Crystal  Space group  experimental value  Method  Bulk modulus [GPa]
SmNiIr  Imma, no. 74  -  r2SCAN  165
LaCu2Cd9  I41/amd, no. 141  -  r2SCAN  74
Sb2S3 (antimony trisulfide)  R-3m, no. 166  Sb2S3 (Pnma): bulk modulus 26.9 GPa  r2SCAN+D4  34
MgGa2SnAs4  I-4, no. 82  -  r2SCAN  62
Ba2BiSb2  Immm, no. 71  -  r2SCAN+rVV10  40
Sr24Hf5ZrO36  P-3  -  r2SCAN  96
RbK2CrO4  Fmm2, no. 42  -  r2SCAN+U  32
Y7CoAl24O48  C2  -  r2SCAN  159
TiNb3O6  R-3  -  r2SCAN+U  164
CaZn11  I41/amd, no. 141  -  r2SCAN  85
Zr2SbAs  R3m, no. 160  -  r2SCAN  112
Ce2(CN2)N2  P-3m1, no. 164  -  r2SCAN  122
Rh2Al9  P21/c  -  r2SCAN  115
W3Fe3C  Fd-3m, no. 227  -  r2SCAN  250
Cu3Se2S  Cmcm, no. 63  -  r2SCAN  77
CdAlSbTe  R3m, no. 160  -  r2SCAN  47